Calculated properties

Q: What does HSE06 give for Ru$_2$La$_2$GeSi (P4mm, #99) (external pressure of 8 GPa)?
A: The computed band gap is 0.00 eV.

Task: estimate the PET-OMat-S (machine-learned potential) result for Zn$_5$MgTe$_6$ (P3m1, #156) (remark: without LO-TO splitting).
Answer: highest Γ-point phonon frequency 276 1/cm